{"compound": "the gas-phase abstraction RuOF4 + GeH3 → RuOF3 + GeH3F", "method": "ωB97X-D3(BJ)", "q_Hirshfeld(Ru) in product 1 [e]": 0.94, "Ge-F distance (new bond, second product) [Å]": 1.75, "Mayer bond order of the second product's new germanium–fluorine bond": 0.92, "Hirshfeld charge on Ge in the second product [e]": 0.41}